Compound, Symmetry, System, Functional, Ground-state partial charge on oxygen from Bader analysis [e], Δq_Bader(O) relative to the pristine bulk [e]
monoclinic HfO2, P21/c, "Ba on Hf's site next to Si on Hf's site, charge -2, atom: O with 1 Si at 1.65 Å, 1 Hf at 2.17 Å and 1 Ba at 2.48 Å, 1.6 Å from the defect", r²SCAN, -1.51, -0.22